Calculated properties

[r²SCAN+rVV10] glassy Al–Ca–O (24.9 at.% Al, 18.8 at.% Ca and 56.2 at.% O) (remark: a learned potential made the glass): cv (harmonic, 500 K) = 0.926 kJ/(kg K), cv (harmonic, 600 K) = 0.965 kJ/(kg K)
[r²SCAN+rVV10] amorphous Ge22Se53Te25 (remark: a learned potential made the glass): cv (harmonic, 500 K) = 0.273 kJ/(kg K), cv (harmonic, 600 K) = 0.274 kJ/(kg K)